Simulation summary

A Cu-on-Al antisite in Cu2Al3 (P-3m1) (site of multiplicity 1 and symmetry -3m.) was studied in RPBE + dilute-defect thermodynamics (remark: not checked against measurements), where its effective formation energy at 300 °C in the stoichiometric crystal equals 0.14 eV, its E_f^eff (300 °C, 0.2 at.% excess Al) equals 0.16 eV and its E_f^eff (300 °C, 0.2 at.% excess Cu) equals 0.13 eV.

An inhibitor layer of acetone (bound by acetone → C3H5O* + ½ H2) on bare Mo(110) (1.54 nm² cell) was studied in optB88-vdW//r2SCAN+rVV10 (remark: r2SCAN+rVV10 missed its lab check on layers' densities and losses), where its differential adsorption reaction energy per molecule, 3.9 → 4.6 molecules/nm² (negative = exothermic) equals -0.39 eV and its differential adsorption reaction energy per molecule, 4.6 → 5.2 molecules/nm² (negative = exothermic) equals -0.11 eV.

Within HSE06 on r2SCAN geometries, an O atom (bonded to 2 In, 1 Ga and 1 Zn at 1.90 to 2.27 Å) (the lower in coupling of 2 such) in a-InGaZnO4 cooled at a rate of 3 × 10¹² K/s (defect-free, quenched sample 8) (remark: such values missed their lab check; a learned potential made the glass) is found to have a ¹⁷O quadrupolar coupling constant C_Q of -3.99 MHz.

Cleavage through a sheet of Ge on Si sites in the (100) plane of silicon (Si) (Fd-3m) (1.69 Ge per nm² or 1 per 4 primitive cells of the plane, neutral cell, cut between atomic planes 1.36 Å apart, with Ge in the crystal before cleaving) was studied in DFT-r2SCAN (remark: on a k-mesh that may miss the band edges), where its computed energy gap E_g with any defect-induced states included equals 0.77 eV.

Within r2SCAN with HSE06 band edges, Se incorporated on the O sublattice in bixbyite indium oxide (Ia-3) (remark: an unsure finite-size correction; the host's gap may be too narrow) is found to have a charge-state transition level (+4/+2) referenced to the VBM of 1.09 eV and a charge-state transition level (+4/+2) under the CBM of 1.51 eV.

A C atom (bonded to 2 H, N and C) of intact adsorbed BuNH2 on hydroxylated monoclinic HfO2 (-111) facet with 2.3 terminal OH and 2.3 μ-OH groups per nm² (coverage 0.76 per nm²) was studied in r2SCAN ΔSCF on r2SCAN+rVV10 geometries (remark: not checked against measurements), where its core-level C 1s binding-energy shift (relative to C bonded to 2 H, N and C in gaseous BuNH2) equals -0.22 eV, its initial-state part of the C 1s shift (relative to C bonded to 2 H, N and C in gaseous BuNH2) equals 1.01 eV and its final-state (screening) part of the C 1s shift (relative to C bonded to 2 H, N and C in gaseous BuNH2) equals -1.23 eV.

Within r2SCAN on r2SCAN+rVV10 geometries, the adsorbed product of the step HfCl4 → HfCl3* + Cl* on bare rutile TiO2(110) (coverage 0.87 per nm²) (remark: the product may have lower forms) is found to have an adsorbate-induced vacuum level shift relative to the adsorbate-free surface of 0.47 eV.

Within rev-vdW-DF2//r2SCAN+rVV10, MoO2Br2 adsorbed on a full inhibitor layer of acetic acid (bound by AcOH + OH* → C2H3O2* + H2O; 3.4 per nm²) on amorphous SiO2 with 4.1 OH per nm² (1.45 nm² cell) (remark: not checked against measurements; one patch of a glass that a learned potential made; the slab has a lower form) is found to have an energy of molecular adsorption, with negative values meaning bound of -0.66 eV.

An O atom (neighbours Zn at 1.97 Å (which has 4 O), Zn at 2.03 Å (4 O), In at 2.20 Å (5 O), In at 2.23 Å (6 O); 2.71 Å from the defect) at interstitial H (charge -1; as H on metal; nearest metals In at 1.9 Å, In at 2.0 Å, Zn at 3.1 Å, Zn at 3.3 Å and Zn at 3.5 Å) in amorphous oxide with a metal composition of In:Ga:Zn = 2:1:2 was studied in LAK ΔSCF on r2SCAN geometries (remark: not checked against measurements; a learned potential made the glass; usually not the lowest form at this charge; includes a lasting rearrangement of the glass; without the cell's charged background, about 0.2 eV higher per unit of positive charge), where its E_B(O 1s) − ⟨E_B(O 1s, defect-free film)⟩ equals -0.37 eV.

Within RPBE on r2SCAN+rVV10 geometries, Co adatom on a free-standing GaSe monolayer containing a single top-layer Se vacancy (remark: not checked against measurements; a trap on the path costs more to leave; from below, a trap on the path costs more to leave; leaving the opening costs more) is found to have a through-sheet diffusion barrier from above, starting at the landing site of 1.03 eV and a ΔE‡ for upward passage through the sheet, relative to the landing site on the lower face of 0.18 eV.

Within RPBE//rev-vdW-DF2, the breakup of adsorbed Al(CH3CH(CH2)CH3)Cl into surface-bound AlCl and CH3CH(CH2)CH3 fragments on the Al/Sc-terminated (111) face of Al3Sc is found to have an energy barrier for the surface reaction from the adsorbed initial state of 1.19 eV.

Within ωB97M-V//ωB97X-D3(BJ), the dissociative attachment process e + RuCl(CO)3 → Cl⁻ + Ru(CO)3 in the gas phase (remark: not checked against measurements) is found to have a 0 K thermochemical threshold energy of 0.08 eV.

Within binary-encounter-Bethe (BEB) theory on Hartree-Fock orbitals with an ωB97M-V threshold, gaseous AlMe2(OtBu) (name: (tert-butoxo)dimethylaluminium) (remark: not checked against measurements) is found to have a total cross section for ionization by electron impact at 70 eV of 20.5 Å², a total cross section for ionization by electron impact at 100 eV of 20.0 Å², a total cross section for ionization by electron impact at 200 eV of 15.9 Å², a total cross section for ionization by electron impact at 500 eV of 9.32 Å² and a total cross section for ionization by electron impact at 1000 eV of 5.64 Å².

Within DFT-HSE06, Sn incorporated on the In sublattice paired with an In vacancy in indium phosphide (InP) (in the lowest form on its migration path) (remark: the same calculation in r2SCAN missed its lab check) is found to have a relaxation volume (charge state -2, electron reservoir at the VBM) of -21.1 Å^3 and a relaxation volume (charge state -2, electron reservoir at the CBM) of -49.5 Å^3.

P21/c ZrO2 with 6.25% of the cations replaced by Ti (clamped to the polar phase's (001) plane at -1% biaxial strain, in its own lowest orientation, one quasi-random Zr30Ti2O64 cell) was studied in HSE06 on r2SCAN+rVV10 geometries (remark: not checked against measurements), where its computed bandgap (counting any defect levels) equals 4.78 eV.

Ru incorporated on the Ta sublattice in B-tantalum pentoxide was studied in DFT-HSE06, where its most positive stable charge equals 3 e and its minimum stable charge state equals -3 e.